Crystal  Symmetry  Case  Functional  Remark  Result
zb-GaN:Mg,Si with Mg on 12.5% and Si on 12.5% of cation sites  -  zero pressure, one Ga36Mg6Si6N48 SQS  r2SCAN+rVV10  not checked against measurements  ΔE relative to wurtzite -17.5 meV per formula unit
gas-phase dissociative ionization e⁻ + TiCl3(StBu) → TiCl3 + StBu⁺ (rearranged) + 2 e⁻  -  -  ωB97M-V//ωB97X-D3(BJ)  not checked against measurements  thermochemical onset at 0 K 8.80 eV
magnesium iridium beryllium boride Mg2Ir5BeB2  P4/mbm, #127  relaxed using the r2SCAN functional  r2SCAN + Boltzmann transport with a constant mean free path  this method missed its lab check; may not be converged; so anisotropic that a polycrystal's value can lie far from the mean  ordinary R_H (B ∥ a, B → 0, 295 K) 2.67 ×10⁻¹⁰ m³/C; ordinary weak-field Hall coefficient at 295 K with the field along the c axis (negative for electron-like carriers) 1.48 ×10⁻¹⁰ m³/C; ordinary Hall effect (OHE) coefficient averaged over orientations at 295 K (weak field, negative for electrons) 2.27 ×10⁻¹⁰ m³/C
the aqueous reaction NH3 + Sn(OH)2(CH3)(OSn(OH)2(CH3)) → Sn(OH)2(CH3)(NH2) + Sn(OH)3(CH3)  -  undissociated molecules at 1 mol/L in pure water, no explicit solvent  ωB97M-V/C-PCM//B3LYP-D4  checked against only a few measurements  free-energy change ΔG from reactants to products at 25 °C 25.6 kJ mol⁻¹
β-silicon nitride  -  silver atom occupying a silicon lattice site (AgSi)  HSE06 hybrid DFT  less sure for a partly filled d or f shell; the host's gap may be too narrow  ε(2−/3−) − E_v 3.19 eV; E_c − ε(2−/3−) 2.58 eV
a-InZnO (In:Zn = 5:1)  -  In atom (bonded to 6 O; 2.80 Å from the defect) at interstitial H (charge +1; as a hydroxyl; nearest metals In at 2.4 Å, In at 2.5 Å, In at 2.6 Å, In at 2.8 Å and In at 3.3 Å)  r2SCAN meta-GGA  such values missed their lab check, which had only other elements; a learned potential made the glass  ¹¹⁵In C_Q 246 MHz; quadrupole asymmetry parameter η 0.63
monoclinic hafnium oxide  -  hydrogen–hydrogen complex (H_i–H_i), charge +1, spin 1/2, about C1 symmetry, nucleus: H with 1 O at 0.98 Å and 1 Hf at 2.37 Å, part of the defect, 3.11 Å from the atom with the most spin  DD-PBE0 on HSE06 geometries  this charge is never the stable one  isotropic component of the ¹H hyperfine tensor 0.42 MHz; ¹H dipolar hyperfine coupling T (A∥ = a_iso + 2T) 1.19 MHz; Voronoi atomic spin population ρ 0.003 electrons
amorphous Ga2O3  -  O atom (bonded to 3 Ga; 3.17 Å from the defect) at interstitial H (charge -1; as a hydroxyl; nearest metals Ga at 2.4 Å, Ga at 2.7 Å, Ga at 3.6 Å, Ga at 3.7 Å and Ga at 3.7 Å)  HSE06 on r2SCAN geometries  such values missed their lab check; a learned potential made the glass; metals trap two of the electrons, and in HSE06 such forms are almost never as stable as charge +1  C_Q(¹⁷O) 5.63 MHz
CH2CNHC* dissociation to CH2CNC* + H* at the (111) surface of rhodium  -  -  rev-vdW-DF2  this method missed its lab check  activation barrier relative to the adsorbed reactant 1.29 eV
Sc-doped wurtzite GaN with Sc on 41.7% of cation sites  -  (0001) film, -1% biaxial strain, one Ga28Sc20N48 SQS  DFT (PBEsol)  not checked against measurements  electromechanical coupling coefficient k_t² 8.3 %
surface reaction H2* + Br* → HBr* + H* on the Mo(111) surface  -  -  optB88-vdW//rev-vdW-DF2  not checked against measurements  ΔE of reaction with adsorbates at infinite separation 1.60 eV
bare Si(111), with adatoms and rest atoms (2×2)  -  removal of one surface atom as Si(g), periodic surface cell, 1.53 nm² in area  rev-vdW-DF2//r2SCAN+rVV10  not checked against measurements; an upper bound  energy required for removal at the least strongly held site found, any ligands being taken from the surface 5.20 eV
gaseous InMe(iPr)  -  name: isopropyl(methyl)indium  ωB97X-D3(BJ)  -  net Hirshfeld charge on the In atom 0.34 e; total Hirshfeld charge of the methyl group -0.20 e; total Hirshfeld charge of the CH(CH₃)₂ moiety -0.14 e; unpaired spin population on indium from Hirshfeld analysis 0.68; Hirshfeld spin population on CH₃ 0.13; Hirshfeld spin population on the isopropyl ligand 0.19
gas-phase reaction VO(NMe2)3 → VO(NMe2)2 + NMe2  -  -  a collision-limit estimate on CCSD(T)//PBE0-D3(BJ)  not checked against measurements  upper bound on log10(k∞/s⁻¹) at 200 °C -12.8; upper bound on log10(k∞/s⁻¹) at 300 °C -7.1; upper bound on log10(k∞/s⁻¹) at 400 °C -3.1
niobium arsenide (NbAs)  I41md, #109  substrate-free layer, 1.21 nm thick, parallel to the (100) plane, d = 7 ML, current parallel to [001], T = 300 K  PBEsol on rescaled r2SCAN geometries  not checked against measurements; functionals differ widely on its moments  conductance per unit width in the ballistic limit 2.21 G₀/nm; ballistic electrical conductance divided by cross-section area 0.142 ×10¹⁵ S/m²; specific ballistic conductance (G/A) divided by its bulk value 6.41; fraction of bulk conductivity at the same constant scattering time 3.83
reaction (Cp)* → cyclo[CCHCHCHCH]* + H* on Al/Ni-terminated NiAl(110) precovered with 12.8 Al per nm²  -  slab area 0.94 × 10⁻¹⁴ cm² per cell  harmonic transition-state theory on optB88-vdW//rev-vdW-DF2  the same calculation in rev-vdW-DF2 missed its lab check on clean surfaces' barriers  log10 of the reverse rate coefficient in s⁻¹ per surface site at 300 °C, for unit coverages of the reacting species 3.9
Ti5Si4  P41212  -  rev-vdW-DF2  -  formation enthalpy at 298 K including harmonic vibrational contributions -0.785 eV atom⁻¹
the reaction AlH2F* → AlH2* + F* on Ru(0001)  -  -  optB88-vdW//rev-vdW-DF2  the same calculation in rev-vdW-DF2 missed its lab check  activation barrier relative to the adsorbed reactant 1.88 eV; E_TS relative to the gas-phase reactant -1.47 eV
t-ZrO2:Ga (P42/nmc) with 6.25% Ga on the cation sublattice and 1.56% charge-compensating V_O on the O sublattice  -  film constrained in plane to the (111) net of the polar phase, biaxially strained by +1%, own lowest-energy orientation, alloy modeled by one Zr30Ga2O63 SQS  r2SCAN meta-GGA  not checked against measurements  ε_∞ (mean) 4.97
N in place of O in the a-Al2O3 stack between TaN(001) electrodes, with an added 4.8 O/nm²  -  2.1 Å from the outermost atomic plane of the electrode at interface 1, coordinated by 2 Al and 1 Ta, 8.0×10¹³ cm⁻²  LAK  one site in one model  ΔN_Bader of the electrode due to the defect (positive for electrons gained) -0.22; Q_Bader(N) -1.73 e
a-InGaZnO4 cooled at a rate of 270 × 10¹² K/s  -  metal with a share of the trapped electrons at interstitial H (charge -1; with two electrons trapped on metals)  HSE06 on r2SCAN geometries  such values missed their lab check; a learned potential made the glass; some sites include a lasting rearrangement of the glass; most sites are probably less stable than at charge +1  ⁷¹Ga QCC magnitude (C_Q), avg. of 8 sites where the metal is Ga 19.6 MHz; lowest gallium-71 quadrupolar coupling magnitude C_Q across 8 sites where the atom is gallium 9.0 MHz; maximum absolute ⁷¹Ga quadrupolar coupling constant C_Q among 8 sites where that atom is Ga 37.9 MHz; 1σ spread in the absolute ⁷¹Ga quadrupole coupling constant C_Q across 8 sites where the atom is Ga 10.7 MHz
the aqueous equilibrium [MoO2F2(OH)]⁻ + HF ⇌ [MoO2F3(H2O)]⁻  -  -  DLPNO-CCSD(T)/CBS//B3LYP-D4 plus ωB97M-V/SMD solvation with no outer waters  not checked against measurements, and ωB97M-V/SMD's mean absolute error on binding constants is 8.1 log units  log10 equilibrium constant (25 °C) 5.9
EtOH adsorbed on dried amorphous SiO2, with strained, exposed Si and 1.4 free OH per nm²  -  coverage 0.69 × 10¹⁴ cm⁻², molecular state  r2SCAN+rVV10  one small patch, and a learned potential made the glass; the surface is metastable, as it has a lower form  net Bader charge of the adsorbate 0.03 e; VL shift upon adsorption -0.89 eV
niobium triselenide (NbSe3)  P21/m, #11  crystal structure from r2SCAN, cell edges b, a, c in order of increasing length  r2SCAN + spin-orbit coupling + Boltzmann transport with a constant relaxation time  the same calculation in r2SCAN missed its lab check on Hall coefficients for a constant mean free path; without dispersion, so weakly bound layers or chains may lie too far apart; so anisotropic that a polycrystal's value can lie far from the mean; numerically unsure, as it hardly conducts in one direction  ordinary Hall effect (OHE) coefficient averaged over orientations at 295 K (weak field, negative for electrons) -28.6 ×10⁻¹⁰ m³/C